{"formula": "HfZr3NbN5", "sg": "I4mm", "case": "neutral Hf-on-Zr antisite (site 3 of 3), 50-atom cell", "xc": "r2SCAN", "remark": "doubtful: the cells may differ in a second way, such as a distortion that only some of them made, so their differences needn't come from the stated change", "mean density of states in a window of roughly ±0.4 eV centred on EF [states/eV per atom]": 0.289}
{"formula": "Ba1 In2 Sb1", "sg": "P4mm, tetragonal", "case": "neutral Sb vacancy defect (Vac_Sb), 32 atoms per supercell", "xc": "PBEsol", "mean density of states in a window of roughly ±0.4 eV centred on EF [states/eV per atom]": 0.372}
{"formula": "O6 Ti2 W1", "sg": "P-31m, trigonal", "xc": "HSE06", "magnetic moment [μB/atom]": 0.2}
{"formula": "As3 Cd2 K1 Zn2(11-20)", "sg": "R-3m, rhombohedral", "case": "6.3 Å thin film", "xc": "PET-MAD-S 1.6 (machine-learned potential)", "surface energy [J/m²]": 0.5}
{"formula": "Cu1 Pt7", "sg": "Fm-3m, cubic", "case": "substitutional Pd impurity at the Pt site (Pd_Pt) (next to 12 Pt), substitution level 1/28", "xc": "PBEsol", "mean density of states in a window of roughly ±0.4 eV centred on EF [states/eV per atom]": 1.168}
{"formula": "Nb5 Ta2 V5", "sg": "P2/m, monoclinic", "xc": "optPBE-vdW", "mean density of states in a window of roughly ±0.4 eV centred on EF [states/eV per atom]": 1.553}
{"formula": "Ge1 La6 S2 Te3(010)", "sg": "C2/m, monoclinic", "case": "19.3 Å thin film", "xc": "SevenNet-l3i5 (machine-learned potential)", "surface energy [J/m²]": 0.6}
{"formula": "Au1 C2 Cr4 Ga1", "sg": "P-6m2, hexagonal", "case": "substitutional Se impurity at the C site (Se_C), substitution level 1/8", "xc": "BEEF-vdW", "remark": "doubtful", "electron spin polarization in an energy window around EF [%]": 15.33, "total spin moment per cell [μ_B]": 8.747, "highest spin moment of any atom [μ_B]": 2.427}
{"formula": "T′-lanthanum cuprate", "case": "substitutional Si impurity at the Cu site (Si_Cu), substitution level 1/5", "xc": "PBEsol", "⟨d⟩ from the doped site to its 4 NNs [Å]": 1.637, "per-atom volume change ΔV/V0 [%]": 6.659}
{"formula": "SnC (tin carbide)", "sg": "R-3m, rhombohedral", "case": "substitutional Li impurity at the Sn site (Li_Sn), substitution level 1/14", "xc": "TPSS", "remark": "doubtful: it includes the strain energy of another functional's geometry", "substitutional energy [eV]": -1.0}
{"formula": "ScZnIn", "sg": "P-62m", "xc": "MS1", "remark": "doubtful: it includes the strain energy of another functional's geometry", "E_f [eV per atom]": -0.4}
{"formula": "As1 Hg1 P1(11-20)", "sg": "R3m, rhombohedral", "case": "5.2 Å thin film", "xc": "HSE06", "theoretical Eg^dir [eV]": 1.642}
{"formula": "In3 Ni1 Sn2 Y3", "sg": "P-62m, hexagonal", "xc": "SevenNet-0 (machine-learned potential)", "E_f [eV per atom]": -0.6}
{"formula": "Cd1 O6 Sn2 Zn1", "sg": "R3, rhombohedral", "xc": "HSE06", "theoretical band gap Eg [eV]": 2.8}
{"formula": "Ag1 Mo7", "sg": "P4/mmm, tetragonal", "case": "neutral Mo antisite on the Ag site (Mo_Ag), 32-atom simulation cell, Mo-rich chemical potentials", "xc": "r2SCAN", "formation enthalpy [eV]": -0.1}
{"formula": "As1 Pb1 Rb1", "sg": "P6₃mc, hexagonal", "xc": "PBEsol0", "theoretical width of the largest electronic gap close to EF [eV]": 1.003, "theoretical energy separation between the highest filled and lowest empty states [eV]": 1.003}
{"formula": "SrAg2GeS4", "sg": "Pmn21", "case": "(110) surface, 10.6 Å film", "xc": "r2SCAN+rVV10", "surface energy [J/m²]": 0.4}
{"formula": "Br1 H1 I1 Y1", "sg": "P-6m2, hexagonal", "case": "neutral Br vacancy defect (Vac_Br), 32 atoms per supercell", "xc": "r2SCAN+D3(BJ)", "total spin moment per cell [μ_B]": 1.002, "highest spin moment of any atom [μ_B]": 0.143}
{"formula": "Ti6Ni3AgAl2", "sg": "I4mm", "xc": "MACE-MPA-0 (machine-learned potential)", "E_f [eV per atom]": -0.3}
{"formula": "Ag1 Co3 Ni2", "sg": "P-6m2, hexagonal", "xc": "PET-OMat-S (machine-learned potential)", "average volume per atom [A^3/atom]": 12}
{"formula": "Bi3 Cu1 Ti2", "sg": "P-4m2, tetragonal", "xc": "LDA", "mean density of states in a window of roughly ±0.4 eV centred on EF [states/eV per atom]": 0.806}
{"formula": "TaNbC2", "sg": "P31m", "case": "neutral Ta vacancy (3-fold site), 36-atom cell, from the pure elements", "xc": "PET-MAD-S 1.6 (machine-learned potential)", "formation enthalpy [eV]": 4.0}
{"formula": "zircon gadolinium vanadate", "xc": "HSE06", "theoretical band gap Eg [eV]": 4.5}
{"formula": "Cr3Si-type Mo₃Al", "case": "substitutional Pb impurity at the Mo site (Pb_Mo), substitution level 1/24", "xc": "r2SCAN+SOC", "mean density of states in a window of roughly ±0.4 eV centred on EF [states/eV per atom]": 0.512}